compound & symmetry & method & energy of formation [eV per atom] \\
\hline
Sr2CoRhO5 & Cmc21 & r2SCAN+U & -2.03 \\
SrPd2GeAs & I4mm & DFT (r2SCAN) & -0.80 \\
NpFr2F6 & P-3m1, no. 164 & r2SCAN+U & -3.56 \\
C24H24N4O4Si & P-1, no. 2 & r2SCAN+rVV10 & -0.22 \\
ZnSrCsCl5 & C2/c, no. 15 & r2SCAN+rVV10 & -2.20 \\
C2H6BF4N5 & P-1, no. 2 & r2SCAN+rVV10 & -1.05 \\
MoO5P & Fdd2, no. 43 & r2SCAN+U & -2.17 \\
UCa2Na3S6 & C2/m, no. 12 & DFT (r2SCAN) & -1.91 \\
Ga2Pt2La & I4/mmm, no. 139 & DFT (r2SCAN) & -0.99 \\
GdKP2O7 & C2, no. 5 & DFT (r2SCAN) & -2.84 \\
NaBa2LaS4 & P2/m & r2SCAN+rVV10 & -2.24 \\
RhMg2Ge & R3m, no. 160 & DFT (r2SCAN) & -0.44 \\